| Formula | Symmetry | System | Functional | Remark | Result | lab value |
|---|---|---|---|---|---|---|
| HfSb | P213 | - | HISS | - | D(E) averaged from about 0.4 eV below to about 0.4 eV above E_F 0.311 states/eV per atom | - |
| (11-20)-oriented Ca2Au2PSb surface | P3m1 | 6.7 Å thick layer | HSE06 | - | computed band gap E_g 1.63 eV | - |
| CaF2 | P-62m | neutral F-site vacancy (4-fold site), 54-atom cell, Ca-rich growth conditions | HSE06 | - | E_f 0.86 eV | - |
| Ni5AuIn2 | I4/mmm | - | PBEsol | - | cell parameter a 5.476 Å; c-axis lattice parameter 7.144 Å; calculated density 11.16 g/cm3; average nearest-neighbor distance 2.634 Å; average distance from In to its 12 nearest neighbors 2.669 Å | - |
| Hf6Si2P | P-62m | - | PET-OMat-S (machine-learned potential) | - | B_0 142 GPa | - |
| TiVRuSn | F-43m | - | MACE-MPA-0 (machine-learned potential) | - | frequency of the lowest Γ-point optical mode (negative values denote imaginary frequencies) 171.5 cm-1 | - |
| AlInSe5 | Cc | - | rev-vdW-DF2 | - | conduction-band effective mass 0.27 m₀ | - |
| InAl3P4 | P-4m2 | Sn substituting for Al (site 1 of 2), 1 in 12 | r2SCAN | doubtful | substitution energy 2.29 eV | - |
| Ag2HgGeS2Se2 | Fmm2 | (110) surface, 11.5 Å film | HSE06 | - | computed min. direct gap 1.765 eV | - |
| Ag2In2GeO6 | C2/m | (010) surface, 9.5 Å film | HSE06 | - | CBM depth below vacuum 3.55 eV | - |
| RbSc5Te7Se | Cm | - | SOGGA | - | harmonic average of the effective mass of holes over crystal directions 0.225 m₀ | - |
| Li6VSbO8 | P2 | - | PBEsol | doubtful | conduction-band effective mass 2.58 m₀ | - |
| Sr3Pd7Ag2 | C2/m | Au-for-Ag substitution, 1 in every 6 substituted | r2SCAN | - | cell parameter a 9.598 Å; b-axis lattice constant 5.540 Å; c-axis lattice parameter 9.529 Å; average distance from the dopant site to its 6 nearest neighbors 2.762 Å; volumetric strain based on volume per atom 0.022 % | - |
| (010)-oriented Mg2GeO4 surface | Pbam | 13.5 Å thick layer | HSE06 | - | computed min. direct gap 5.126 eV | Mg2GeO4 (spinel, Fd-3m): optical gap 5.1 eV (film, spectroscopic ellipsometry) |
| Ba3SrCa2 | P4/mmm | - | PET-OMat-S (machine-learned potential) | - | elastic stiffness c44 11.35 GPa; ν (Hill average) 0.274 | - |
| ordered SnS1.2Se0.8 | C2/m | sheet, 1-layer slab | LDA | doubtful: it includes the strain energy of another functional's geometry | formation energy per atom -0.37 eV per atom | - |